Calculated properties

crystal & symmetry & case & method & remark & result \\
\hline
BaCu10P4 & C2/m & N interstitial (N_i) & r²SCAN & - & interstitial nitrogen binding energy -1.18 eV; V(host + one N atom) − V(host) 11.7 Å^3; ΔM_tot of the cell on adding one N atom 0.00 μB \\
Sc2ZnN & Cmcm & interstitial N (N_i) & r²SCAN & - & interstitial nitrogen binding energy 2.85 eV; V(host + one N atom) − V(host) 1.5 Å^3; ΔM_tot of the cell on adding one N atom 0.00 μB \\
SrNb4O6 & P4/mmm & N interstitial (N_i) & r²SCAN & - & interstitial nitrogen binding energy 0.91 eV; V(host + one N atom) − V(host) 4.9 Å^3; ΔM_tot of the cell on adding one N atom 0.61 μB \\
Fe7InN2 & Fm-3m & interstitial N & r²SCAN & - & interstitial nitrogen binding energy -1.31 eV; V(host + one N atom) − V(host) 7.4 Å^3; ΔM_tot of the cell on adding one N atom 1.68 μB \\
Fe15Ir & Pm-3m & interstitial N & r²SCAN & - & interstitial nitrogen binding energy 0.22 eV; V(host + one N atom) − V(host) 7.8 Å^3; ΔM_tot of the cell on adding one N atom -1.24 μB \\
Co13Ir2 & P-1 & interstitial N & r²SCAN & - & interstitial nitrogen binding energy -1.02 eV; V(host + one N atom) − V(host) 5.6 Å^3; ΔM_tot of the cell on adding one N atom -1.03 μB \\
Cu4Ge & I4/m & interstitial N & r²SCAN & - & interstitial nitrogen binding energy -2.02 eV; V(host + one N atom) − V(host) 10.7 Å^3; ΔM_tot of the cell on adding one N atom 0.00 μB \\
HfZr3N & Pmn2_1 & interstitial N (N_i) & r²SCAN & - & interstitial nitrogen binding energy 4.01 eV; V(host + one N atom) − V(host) 0.4 Å^3; ΔM_tot of the cell on adding one N atom 0.00 μB \\
TiSiO4 (titanium orthosilicate) & F-43m & N interstitial (N_i) & r²SCAN & with one O atom pushed out of its site, with the framework broken & interstitial nitrogen binding energy -3.48 eV \\
Zr5O2N & C2/c & interstitial N (N_i) & r²SCAN & - & interstitial nitrogen binding energy 3.19 eV; V(host + one N atom) − V(host) 1.0 Å^3; ΔM_tot of the cell on adding one N atom 0.00 μB \\
Zr2TiC2 & C2/m & N interstitial (N_i) & r²SCAN & - & interstitial nitrogen binding energy 3.92 eV; V(host + one N atom) − V(host) 0.1 Å^3; ΔM_tot of the cell on adding one N atom 0.00 μB \\
Pd3Sn4 & C2/m & N interstitial (N_i) & r²SCAN & - & interstitial nitrogen binding energy -1.57 eV; V(host + one N atom) − V(host) 8.6 Å^3; ΔM_tot of the cell on adding one N atom 0.00 μB \\
MgSi & P2_1/m & N interstitial (N_i) & r²SCAN & - & interstitial nitrogen binding energy 1.32 eV; V(host + one N atom) − V(host) 7.0 Å^3; ΔM_tot of the cell on adding one N atom 0.00 μB \\
distorted infinite-layer CaFeO2 & - & N interstitial (N_i) & r2SCAN+U & - & interstitial nitrogen binding energy -2.68 eV; V(host + one N atom) − V(host) 7.4 Å^3; ΔM_tot of the cell on adding one N atom 1 μB \\
Zr3Cu4Ge6 & I4/mmm & N interstitial (N_i) & r²SCAN & - & interstitial nitrogen binding energy -1.22 eV; V(host + one N atom) − V(host) 10.0 Å^3; ΔM_tot of the cell on adding one N atom 0.00 μB \\
Pt5Te4 & P21/c & interstitial N & LDA & - & interstitial nitrogen binding energy -2.86 eV; V(host + one N atom) − V(host) 10.5 Å^3; ΔM_tot of the cell on adding one N atom 0.00 μB \\
TaNb4C4 & I4/m & N interstitial (N_i) & r²SCAN & - & interstitial nitrogen binding energy 1.91 eV; V(host + one N atom) − V(host) 3.2 Å^3; ΔM_tot of the cell on adding one N atom 0.00 μB \\
Sc4ZrN5 & Immm & interstitial N (N_i) & r²SCAN & - & interstitial nitrogen binding energy -3.07 eV; V(host + one N atom) − V(host) 10.0 Å^3; ΔM_tot of the cell on adding one N atom 0.00 μB \\
Y4C7 & P21/c & interstitial N & r²SCAN & - & interstitial nitrogen binding energy 1.01 eV; V(host + one N atom) − V(host) 5.5 Å^3; ΔM_tot of the cell on adding one N atom 0.00 μB \\
Zr2TiN & Immm & interstitial N (N_i) & r²SCAN & - & interstitial nitrogen binding energy 3.85 eV; V(host + one N atom) − V(host) 0.9 Å^3; ΔM_tot of the cell on adding one N atom 0.00 μB \\
Zr4SiN2 & Cmcm & interstitial N (N_i) & r²SCAN & - & interstitial nitrogen binding energy 1.75 eV; V(host + one N atom) − V(host) 3.1 Å^3; ΔM_tot of the cell on adding one N atom 0.00 μB \\
B20 cobalt monosilicide & P2_13 & N interstitial (N_i) & r²SCAN & - & interstitial nitrogen binding energy -2.86 eV; V(host + one N atom) − V(host) 10.5 Å^3; ΔM_tot of the cell on adding one N atom 0.00 μB \\
Ti5Ge4 & Pnma & N interstitial (N_i) & r²SCAN & - & interstitial nitrogen binding energy 0.21 eV; V(host + one N atom) − V(host) 7.4 Å^3; ΔM_tot of the cell on adding one N atom 0.00 μB \\
MgHg2Te3 & Cc & N interstitial (N_i) & r2SCAN+rVV10 & - & interstitial nitrogen binding energy -2.44 eV; V(host + one N atom) − V(host) 1.5 Å^3; ΔM_tot of the cell on adding one N atom 1 μB \\